[GGA-PBEsol] otherwise H-passivated (110) surface of Si, band of the antisymmetric Ge-H stretch of GeH3 bonded to Si (one mode per cell) at the reacting site after the step Ge2H6(g) → GeH3* + GeH3* (at two bonded surface atoms (bare Si and bare Ge)), A_cell = 1.3 nm² (remark: not checked against measurements; the product may have lower forms): per-cell infrared absorption intensity for light polarized normal to the surface = 4.0 km/mol
[RPBE//r2SCAN+rVV10] OH-terminated α-cristobalite SiO2(101) with 4.9 OH nm⁻² as single silanols, reaction O-SiH2I* + OH → O-SiHI* + H2O (hydrogen abstraction by a radical; following O-H* + SiH2I2 → O-SiH2I* + HI; the grafted Si is bonded to one O of the surface), lateral cell size 1.63 nm² (remark: not checked against measurements; a lower path may exist; depends by tenths of an eV on whether the radical is hydrogen-bonded; depends on whether the radical takes a hydrogen bond; the saddle may be that of another motion): forward barrier from the adsorbed state = 0.12 eV, transition-state energy relative to the separated reactants = -0.08 eV, transition-state energy relative to the adsorbed products = 1.62 eV, overall barrier for reaction and desorption, taken as the largest uphill energy difference from any earlier to any later state = 0.22 eV
[r²SCAN] Be-doped cubic BN (F-43m) with 6.25% of the B sites substituted (5.3×10²¹ cm⁻³), host at its undoped r2SCAN lattice constants, with an ordered array of neutral impurities (remark: not checked against measurements): SOC-induced change in E_VBM − EF (undoped host, rigid-band approximation, same hole concentration) = 0.007 eV
[optB88-vdW//rev-vdW-DF2] bond-breaking step N2H4* → NH2NH* + hydrogen adatom on iridium (211) with a preadsorbed NH density of 9.1 nm⁻², lateral cell area: 1.09 nm² (remark: not checked against measurements; the layer rearranges into a higher form than its reference, and a lower one may exist): reaction energy with each species adsorbed separately = 0.42 eV
[RPBE//rev-vdW-DF2] Ni(CH2CHCH2)2* decomposition to Ni(CH2CHCH2)(CH2CHCH)* + H* over Ni/Si-terminated NiSi(111) with 2.6 atoms/nm² of predeposited silicon, lateral cell area: 1.16 nm² (remark: the barrier may be too low, as DFT didn't follow the whole path): activation energy (Ea) relative to the adsorbed reactant state = 1.32 eV, transition-state energy relative to the gas-phase reactant = 0.89 eV
[rev-vdW-DF2] an adlayer of atomic Ni on Al-terminated Ni2Al3(10-11), 1.21 nm² cell (remark: not checked against measurements; at best metastable in rev-vdW-DF2): adsorbate formation energy averaged over the layer, 24.0 nm⁻², taking Ni(s) as the zero of energy for Ni = 0.05 eV
[PBEsol on HSE06 geometries] bixbyite In2O3, Hf-on-In substitution adjacent to a Mg-on-In substitution (Hf_{In}–Mg_{In}), charge +1, spin 1/2, on the In site with 6 O at a mean 2.18 Å and the In site with 6 O at a mean 2.19 Å, about C1 symmetry, nucleus: In with 6 O at 2.13 to 2.19 Å, 2.19 Å from the atom with the most spin (remark: the isotropic part lacks core polarization): ¹¹⁵In isotropic hyperfine constant = -133 MHz, axial component of the ¹¹⁵In hyperfine tensor, (A∥ − a_iso)/2 = -2.20 MHz
[LAK on r2SCAN geometries] amorphous phase of In-Ga-Zn-O with 1:4:1 cation stoichiometry, Ga atom (bonded to 4 O; 3.61 Å from the defect) at an O vacancy (charge 0; the missing O was bonded to 1 In and 3 Ga; nearest metals Ga at 1.5 Å, Ga at 2.0 Å, Ga at 2.4 Å, In at 2.5 Å and Ga at 3.2 Å) (remark: such values missed their lab check; a learned potential made the glass): NQCC C_Q for Ga-71 = 27.8 MHz
[RPBE] single Al atom adsorbed at an A-type, square-microfaceted step of Zn(0001) (remark: the same calculation in r2SCAN+rVV10 missed its lab check on metal adatoms; the adatom is metastable, as it's lower once it enters or rearranges the surface): E_ads at the step foot (vs. free atom, negative = bound) = -2.650 eV
[HSE06 on r2SCAN geometries] amorphous-phase Ga2O3, O atom (bonded to 3 Ga; 3.49 Å from the defect) at interstitial H (charge -1; as H on metal; nearest metals Ga at 1.6 Å, Ga at 2.3 Å, Ga at 3.0 Å, Ga at 3.1 Å and Ga at 3.2 Å) (remark: such values missed their lab check; a learned potential made the glass; usually not the lowest form at this charge): ¹⁷O quadrupolar coupling constant C_Q = 2.38 MHz
[HSE06 ΔSCF] heterostructure of SiO2 on 4H-SiC with (11-20) substrate orientation, O atom (bonded to 2 Si at 1.56 to 1.65 Å with an angle of 172°; 4.4 Å from the defect's centre; 4.6 Å into the amorphous SiO2 from the interface) at an O vacancy (charge -2; 2.0 Å into the amorphous SiO2 from the interface) in a stack (remark: atoms' shifts narrowly missed their lab check; one small model of the interface; its carriers may lie in a trap of the stack's own; the defect has rebonded away from its first site; not converged with the cell's size): oxygen 1s binding energy minus its average over the interior of the amorphous SiO2 lacking the defect = -2.04 eV
[GGA-PBEsol] zinc blende Al0.75Sc0.25N with Ca on 2.08% of the cation sites and Si on 2.08% of the cation sites, stress-free, one quasi-random Al34Sc12SiCaN48 cell (remark: not checked against measurements): energy above the wurtzite phase = 101.6 meV per formula unit
[r2SCAN+rVV10] SnS-type Janus monolayer PbGeSe2 having Ge–Se atoms on the top face and Pb–Se atoms on the bottom face, energy-minimized from a polar starting model (remark: not checked against measurements; another form is lower than the polar one): computed electronic band gap = 1.26 eV
[transition-state theory on rev-vdW-DF2//r2SCAN+rVV10] otherwise hydrogen-terminated diamond(111), reaction H(g) + SiH2Cl* → SiH2* + HCl(g) (abstraction by a radical) at a surface C atom, H adsorbed on a neighbouring C atom, 0.88 nm² slab cell (remark: r2SCAN+rVV10 missed its lab check on barriers): log10 r (r in s⁻¹ per free site), from the gas phase at 1 Torr and 700 °C = 4.5, log10 r (r in s⁻¹ per free site), from the gas phase at 1 Torr and 900 °C = 4.7, log10 r (r in s⁻¹ per free site), from the gas phase at 1 Torr and 1100 °C = 4.8
[r²SCAN] m-HfO2, In-on-Hf substitution adjacent to an O-site vacancy (In_{Hf}–V_{O}), charge -3, on the O site with 3 Hf at 2.04 to 2.14 Å, atom: O with 2 Hf at 2.02 to 2.08 Å and 1 In at 2.14 Å, 2.1 Å from the defect (remark: the vacancy's electrons may be shared out unevenly): ground-state Bader charge of O = -1.28 e, change in O Bader charge relative to the perfect crystal = 0.01 e
[GGA-PBEsol] pristine Ru(0001), band of the bend of SiH bonded to three Ru (the higher in wavenumber of 2 such; one mode per cell) at the reacting site after the step SiH3(NiPr2) → SiH3* + NiPr2*, A_cell = 1.0 nm² (remark: such values missed their lab check in r2SCAN+rVV10; the product may have lower forms): band position (harmonic approximation) = 590 cm-1